Simulation summary

monoclinic GdNaGe2O6 (C2/c, no. 15) / r²SCAN / computed min. direct gap 4.14 eV
RbNa2PS4 (P-421c) / HSE / computed min. direct gap 3.60 eV / computed band gap with SOC 3.60 eV
orthorhombic HfCuNaTeSe2 (Cmcm, no. 63) / r²SCAN / computed min. direct gap 0.10 eV / computed band gap with SOC 0.05 eV
Sr3Al2NpO9 (P-3m1) / HSE / computed min. direct gap 3.21 eV
monoclinic Fe2NaRb3Cl8 (C2/m, no. 12) / HSE / computed min. direct gap 3.70 eV
triclinic vanadium dioxide (VO2) (P1, no. 1) / r²SCAN+U / computed min. direct gap 0.46 eV
tetragonal Cd3Cs4F10 (I4/mmm, no. 139) / r²SCAN / computed min. direct gap 5.23 eV
rhombohedral Ta2Ca3Na2O9 (R32, no. 155) / HSE / computed min. direct gap 5.37 eV / computed band gap with SOC 5.24 eV / computed minimum direct band gap with spin-orbit coupling 5.37 eV
monoclinic MnCoO4 (C2/c, no. 15) / HSE / computed min. direct gap 2.61 eV
Zn2GeSiAs4 (I-4) / HSE / computed min. direct gap 1.52 eV / computed band gap with SOC 1.34 eV
rhombohedral KRb2SbF6 (R3, no. 146) / HSE / computed min. direct gap 5.92 eV / computed band gap with SOC 5.85 eV / computed minimum direct band gap with spin-orbit coupling 5.87 eV
tetragonal Cu2Sr2TeSF2 (P4mm, no. 99) / r²SCAN / computed min. direct gap 1.67 eV / computed band gap with SOC 1.56 eV
monoclinic K2RbBAs2 (C2/c, no. 15) / HSE / computed min. direct gap 2.52 eV / computed band gap with SOC 2.04 eV
orthorhombic HfRb2S4 (Pbca, no. 61) / HSE / computed min. direct gap 3.11 eV / computed band gap with SOC 3.05 eV / computed minimum direct band gap with spin-orbit coupling 3.11 eV
tetragonal Mg3O7C2 (I-42m, no. 121) / r²SCAN / computed min. direct gap 4.67 eV
triclinic C24H28F10N2O6 (P-1, no. 2) / HSE / computed min. direct gap 4.53 eV / computed band gap with SOC 4.48 eV
monoclinic BiCsGeS4 (P2_1/c, no. 14) / HSE / computed min. direct gap 2.76 eV / computed band gap with SOC 2.17 eV / computed minimum direct band gap with spin-orbit coupling 2.36 eV; vs experiment: BiCsGeS4 (monoclinic): band gap = 2.28 eV
pyrochlore gadolinium ruthenate / HSE / computed min. direct gap 1.78 eV
rhombohedral CeFrS2 (R-3m, no. 166) / HSE / computed min. direct gap 2.81 eV
rhombohedral MnCu2PbCl6 (R-3, no. 148) / HSE / computed min. direct gap 3.71 eV / computed band gap with SOC 3.12 eV
orthorhombic PbZnCs2 (Cmcm, no. 63) / HSE / computed min. direct gap 0.69 eV / computed band gap with SOC 0.66 eV / computed minimum direct band gap with spin-orbit coupling 0.79 eV
Cu2Cr3NbS8 (C2) / HSE / computed min. direct gap 0.29 eV
rhombohedral ZrSc3Na3S8 (R-3m, no. 166) / HSE / computed min. direct gap 2.41 eV / computed band gap with SOC 2.37 eV
cubic PaCsCl6 (F-43m, no. 216) / r²SCAN+rVV10 / computed min. direct gap 2.96 eV / computed band gap with SOC 2.81 eV
cubic AgNa3Br4 (Pm-3m, no. 221) / HSE / computed min. direct gap 4.08 eV / computed band gap with SOC 2.66 eV
cubic ZrMnSr2O6 (Fm-3m, no. 225) / GW (G0W0@r²SCAN) / computed min. direct gap 3.69 eV / computed band gap with SOC 3.65 eV / Z factor at the valence band edge 0.71 / Z(CBM) 0.72
rhombohedral ScY3O6 (R-3, no. 148) / HSE / computed min. direct gap 6.22 eV / computed band gap with SOC 6.20 eV
Rb2HgF8 (C2/m) / HSE / computed min. direct gap 2.43 eV / computed band gap with SOC 2.39 eV
trigonal PuZnAcO6 (P312, no. 149) / r²SCAN+U / computed min. direct gap 1.90 eV / computed band gap with SOC 1.46 eV
triclinic C31H34Co3O6P3 (P1, no. 1) / r²SCAN+rVV10 / computed min. direct gap 2.42 eV
orthorhombic Ag5SbS4Cl2 (Amm2, no. 38) / HSE / computed min. direct gap 1.81 eV / computed band gap with SOC 1.79 eV / computed minimum direct band gap with spin-orbit coupling 1.79 eV
Rb3Gd(BO3)2 (P-3m1) / HSE / computed min. direct gap 4.36 eV